{"formula": "brownmillerite barium indate", "case": "Ga substitutional on In (6-fold site), sublattice concentration 1/8", "xc": "BLYP", "remark": "doubtful: it includes the strain energy of another functional's geometry", "ΔE_sub [eV]": -0.14}
{"formula": "Rh3Pt5", "sg": "C2", "case": "neutral Rh-on-Pt antisite (next to 4 Pt and 8 Rh), 32-atom cell", "xc": "r²SCAN", "near-Fermi-level density of states (DOS, window half-width ≈ 0.4 eV) [states/eV per atom]": 1.524}
{"formula": "Ca4BiTe2Br", "sg": "I4/mmm", "case": "P substituting for Bi, 1 in 5", "xc": "PBEsol", "calculated max. energy gap near EF [eV]": 0.952, "calculated HOMO-LUMO gap [eV]": 0.952}
{"formula": "MgZrNi2", "case": "thin film exposing the (110) face, approximately 9 Å thick, with Al on the outermost Mg sites", "xc": "PBEsol", "average nearest-neighbor distance ⟨dNN⟩ [Å]": 2.520, "vertical distance between the top and bottom atoms [Å]": 6.615, "distance from a substituted site to the nearest host atom in the film [Å]": 2.509}